| crystal | case | method | remark | result |
|---|---|---|---|---|
| clean diamond(001)-2×1 slab | neutral Al atom on C's site, 1.01 nm² cell | HSE06-D3(BJ)//r2SCAN+rVV10 | r2SCAN+rVV10 missed its lab check; includes a rearrangement of the surface; its electronic state is in doubt | E_seg(9→3), site below a dimer row, negative = favourable -5.44 eV; layer-9-to-layer-4 segregation energy, beneath-dimer-row position, negative values favour segregation -1.14 eV |
| clean Si(001)-2x1, As top layer | neutral Ga atom on Si's site, 2.36 nm² cell | HSE06-D3(BJ)//r2SCAN+rVV10 | r2SCAN+rVV10 missed its lab check; includes a rearrangement of the surface; its electronic state is in doubt | E_seg(9→3), site below a dimer row, negative = favourable 0.08 eV |
| clean Si(001)-2x1, P top layer | neutral N atom on Si's site, 2.36 nm² cell | rev-vdW-DF2//r2SCAN+rVV10 | r2SCAN+rVV10 missed its lab check; includes a rearrangement of the surface | E_seg(9→3), site below a dimer row, negative = favourable -0.97 eV; E(layer 4, between dimer rows) − E(layer 9) 0.28 eV; layer-9-to-layer-4 segregation energy, beneath-dimer-row position, negative values favour segregation -0.53 eV; sixth-layer segregation energy, referenced to the ninth layer, negative if favourable 0.03 eV |
| clean Si(001)-2x1, As top layer | neutral Al atom on Si's site, 2.36 nm² cell | r2SCAN+rVV10 | this method missed its lab check; includes a rearrangement of the surface | E_seg(9→3), site below a dimer row, negative = favourable 0.19 eV |